Calculated properties

Compound; Case; Method; Remark; Result
clean Si(001)-2×1, with its top layer of Ge; reaction SiH2Cl2(g) → SiHCl2* + H* (dissociative adsorption) at the two atoms of one dimer (bare Ge and bare Ge), 2.36 nm² cell; transition-state theory on HSE06-D3(BJ)//r²SCAN+rVV10; r2SCAN+rVV10 missed its lab check on barriers; "common logarithm of the rate constant in s⁻¹ for the adsorbed reactant to cross the barrier at 800 °C 9.2; common logarithm of the rate constant in s⁻¹ for the adsorbed reactant to cross the barrier at 1000 °C 9.6"
OH-terminated α-cristobalite SiO2(101), 4.9 single SiOH/nm²; "reaction O-Hf(NEtMe)3* → O-Hf(NEtMe)(NMeCHMe)* + HNEtMe (hydrogen transfer between ligands; following O-H* + Hf(NEtMe)4 → O-Hf(NEtMe)3* + HNEtMe; the grafted Hf is bonded to one O and one OH of the surface), surface cell area 1.63 nm²"; transition-state theory on RPBE//r²SCAN+rVV10; "not checked against measurements; the products lie above the transition state"; "log10 of the rate coefficient for crossing the barrier, in s⁻¹, at 100 °C -5.9; log10 of the rate coefficient for crossing the barrier, in s⁻¹, at 200 °C -1.9; log10 of the rate coefficient for crossing the barrier, in s⁻¹, at 300 °C 0.7; log10 of the rate coefficient for crossing the barrier, in s⁻¹, at 400 °C 2.6"
Si(100)-(2×1) with each dimer carrying NH2 on one atom and H on the other, NH2 always on the same side of the row; reaction N-H* + InMe3 → N-InMe2* + CH4 (first ligand exchange), surface cell area 1.18 nm²; transition-state theory on ωB97M-V//r²SCAN+rVV10 with a CCSD(T) cluster correction; r2SCAN+rVV10 missed its lab check on barriers; "common logarithm of the rate constant in s⁻¹ for the adsorbed reactant to cross the barrier at 100 °C -2.2; common logarithm of the rate constant in s⁻¹ for the adsorbed reactant to cross the barrier at 200 °C 1.0; common logarithm of the rate constant in s⁻¹ for the adsorbed reactant to cross the barrier at 300 °C 3.0; common logarithm of the rate constant in s⁻¹ for the adsorbed reactant to cross the barrier at 400 °C 4.5"